Calculated properties

Ti4PtNiAl6 (space group Imm2), +1% biaxial strain in the (001) plane | MACE-MPA-0 (machine-learned potential) | E(ε) − E(0) 1.523 meV/atom | avg. in-plane stress (+ = tension) 1.562 GPa
CoPtNi2Si4 (space group Pm), +2% uniaxial strain along [100] | PBEsol (remark: doubtful) | E(ε) − E(0) 2.275 meV/atom
LaScO2Se (space group Cmcm), +2.4% uniaxial strain along [100] | PBEsol | E(ε) − E(0) 4.258 meV/atom | uniaxial tensile stress (negative in compression) 3.342 GPa
orthorhombic TiSiGe (space group Fdd2, no. 43), uniaxially strained by +3% along [100] | LDA (remark: doubtful) | E(ε) − E(0) 9.273 meV/atom
4H-silver, uniaxially strained by -3% along [0001] | PBEsol (remark: doubtful: the k-mesh, or the interpolation on it, may be too coarse) | E(ε) − E(0) 7.360 meV/atom | uniaxial tensile stress (negative in compression) -3.760 GPa
monoclinic Na2AgTl3S6 (space group C2/m, no. 12), under biaxial strain of +2.25% in the (001) plane, other dimensions fixed | PET-MAD-S 1.6 (machine-learned potential) | E(ε) − E(0) 8.760 meV/atom | avg. in-plane stress (+ = tension) 2.703 GPa
rock-salt zinc oxide, uniaxially strained by -1% along [111] | r2SCAN | E(ε) − E(0) 0.741 meV/atom | uniaxial tensile stress (negative in compression) -2.441 GPa
trigonal CdZnO2 (space group P3m1, no. 156), uniaxially strained by +1% along [1-100] | MACE-MPA-0 (machine-learned potential) | E(ε) − E(0) 0.370 meV/atom | uniaxial tensile stress (negative in compression) 0.809 GPa
orthorhombic FePtNi4 (space group Cmmm, no. 65), under biaxial strain of +3% in the (100) plane | EAM (force field) | E(ε) − E(0) 8.447 meV/atom | avg. in-plane stress (+ = tension) 3.456 GPa
pre-perovskite PbTiO3 (space group I4/m), -1.2% uniaxial strain along [001] | PBEsol | E(ε) − E(0) 1.059 meV/atom | uniaxial tensile stress (negative in compression) -1.925 GPa
tetragonal InGa2 (space group I4/mmm, no. 139), under biaxial strain of +2% in the (001) plane | PBEsol (remark: doubtful: the k-mesh, or the interpolation on it, may be too coarse) | E(ε) − E(0) 4.295 meV/atom | avg. in-plane stress (+ = tension) 1.376 GPa
monoclinic Sc5SiSe4S (space group C2/m, no. 12), under biaxial strain of -3% in the (001) plane, other dimensions fixed | PET-OMAD-S (machine-learned potential) | E(ε) − E(0) 23.02 meV/atom | avg. in-plane stress (+ = tension) -6.308 GPa
tetragonal SiGeS4 (space group I-4, no. 82), under biaxial strain of -3% in the (100) plane | SevenNet-l3i5 (machine-learned potential) | E(ε) − E(0) 7.836 meV/atom | avg. in-plane stress (+ = tension) -1.799 GPa
In7Pb5 (space group Pmm2), +0.75% biaxial strain in the (001) plane | PBEsol (remark: doubtful) | E(ε) − E(0) 0.486 meV/atom
nevskite (bismuth monoselenide), [11-20]–[0001] shear strain: +1.5% | rVV10 | E(ε) − E(0) 0.521 meV/atom | τ_shear 0.368 GPa
PtS (space group P42/mmc), +0.75% biaxial strain in the (001) plane | rSCAN | E(ε) − E(0) 1.021 meV/atom | avg. in-plane stress (+ = tension) 1.273 GPa
Hg2Cd3S4Te (space group R3m), +2.25% biaxial strain in the (10-10) plane, other dimensions held | SOGGA | E(ε) − E(0) 9.230 meV/atom | avg. in-plane stress (+ = tension) 2.591 GPa
tetragonal Co3NiCu2 (space group P4mm, no. 99), under biaxial strain of +1% in the (001) plane, other dimensions fixed | PBEsol (remark: doubtful) | E(ε) − E(0) 2.812 meV/atom
orthorhombic Zn7Cu (space group Fmmm, no. 69), under biaxial strain of -3% in the (010) plane | PBEsol (remark: doubtful) | E(ε) − E(0) 11.19 meV/atom
L12 Au3Cu, under biaxial strain of -2% in the (110) plane | r2SCAN | E(ε) − E(0) 6.421 meV/atom | avg. in-plane stress (+ = tension) -2.771 GPa
Ba2TiSnO6 (space group P4/mmm), +1.5% uniaxial strain along [001] | r2SCAN | E(ε) − E(0) 2.075 meV/atom | uniaxial tensile stress (negative in compression) 3.546 GPa
cubic tungsten trisulfide (WS3) (space group Pm-3m, no. 221), uniaxially strained by +1% along [111] | LDA (remark: doubtful: the k-mesh, or the interpolation on it, may be too coarse) | E(ε) − E(0) 0.489 meV/atom | uniaxial tensile stress (negative in compression) 0.671 GPa
tetragonal PbSn2Mg2Te5 (space group I4mm, no. 107), uniaxially strained by +3% along [110], zero transverse strain | r2SCAN | E(ε) − E(0) 8.139 meV/atom | uniaxial tensile stress (negative in compression) 2.662 GPa
calcite-type FeBO3 (space group R-3c), +2% uniaxial strain along [0001] | SevenNet-0 (machine-learned potential) | E(ε) − E(0) 1.705 meV/atom | uniaxial tensile stress (negative in compression) 2.951 GPa
orthorhombic Zr4In2AlGa (space group Cmmm, no. 65), under biaxial strain of +1% in the (001) plane | PET-OMat-S (machine-learned potential) | E(ε) − E(0) 1.976 meV/atom | avg. in-plane stress (+ = tension) 1.512 GPa
antiperovskite Ba3SnO (space group Pm-3m, no. 221), uniaxially strained by -3% along [001] | WC | E(ε) − E(0) 6.587 meV/atom | uniaxial tensile stress (negative in compression) -2.317 GPa
C15 NbCo2 (space group Fd-3m, no. 227), uniaxially strained by -3.6% along [111] | PET-MAD-S 1.6 (machine-learned potential) | E(ε) − E(0) 17.13 meV/atom | uniaxial tensile stress (negative in compression) -12.84 GPa
orthorhombic Zn2SnGeN4 (space group Pmn2_1, no. 31), under biaxial strain of +0.75% in the (010) plane | PET-MAD-S 1.6 (machine-learned potential) | E(ε) − E(0) 1.430 meV/atom | avg. in-plane stress (+ = tension) 2.425 GPa
hexagonal Co5Al (space group P-62m, no. 189), under biaxial strain of -1% in the (0001) plane | PBEsol | E(ε) − E(0) 3.319 meV/atom | avg. in-plane stress (+ = tension) -4.831 GPa
hexagonal Ti2CuAl3 (space group P6_3/mmc, no. 194), [11-20]–[0001] shear strain: +2.4% | r2SCAN (remark: doubtful) | E(ε) − E(0) 2.406 meV/atom | τ_shear 2.122 GPa
Zr2WRu3Si3 (space group Amm2), +3% biaxial strain in the (001) plane, other dimensions held | MACE-MPA-0 (machine-learned potential) | E(ε) − E(0) 35.11 meV/atom | avg. in-plane stress (+ = tension) 11.15 GPa
CsVN2 (space group Fd-3m), +0.5% uniaxial strain along [110] | r2SCAN | E(ε) − E(0) 0.157 meV/atom | uniaxial tensile stress (negative in compression) 0.675 GPa